Computed values

Formula  Space group  System  Theory  Remark  Surface energy [J/m²]
SnNb2O6(001) slab  No. 15  d_slab = 11.1 Å  optPBE-vdW  doubtful: it includes the strain energy of another functional's geometry  0.80
Ti2WRu(110) slab  No. 123  d_slab = 10.9 Å  WC  doubtful: it includes the strain energy of another functional's geometry  2.82
Ta2MoN3(11-20) slab  No. 187  d_slab = 5.8 Å  PBEsol  -  2.82
HNiOCl(010) slab  No. 160  d_slab = 6.5 Å  r2SCAN  -  0.46
Ba2Zn2Al(010) slab  No. 12  d_slab = 9.9 Å  optB88-vdW  doubtful: it includes the strain energy of another functional's geometry  0.89
CaCu2S2(11-20) slab  No. 164  d_slab = 11.5 Å  r2SCAN+D4  -  0.80
Fe2Pt(001) slab  No. 141  d_slab = 11.3 Å  PBEsol  -  2.24
Hf2Co6B(111) slab  No. 225  d_slab = 8.6 Å  PET-OMat-S (machine-learned potential)  -  2.27
ordered InGa0.5Al0.5S3(110) slab  No. 15  d_slab = 8.3 Å  PBEsol  -  0.49
HfV3C4  R-3m  (11-20) surface, 4.5 Å film  MACE-MPA-0 (machine-learned potential)  -  2.58
Pd5Sn2(110) slab  No. 72  d_slab = 11.5 Å  PBEsol  -  1.21
Fe3Pt2Ni(110) slab  No. 123  d_slab = 5.6 Å  HISS  doubtful: it includes the strain energy of another functional's geometry  1.79
CoPd4Ni3(11-20) slab  No. 156  d_slab = 3.9 Å  r2SCAN  -  1.86
FrCdP(100) slab  No. 129  d_slab = 11.2 Å  HSEsol+SOC  doubtful: it includes the strain energy of another functional's geometry  0.44
Au2SiTe4(101) slab  No. 121  d_slab = 15.6 Å  r2SCAN  -  0.21
Ru3PtAl4(11-20) slab  No. 166  d_slab = 8.4 Å  r2SCAN  -  2.42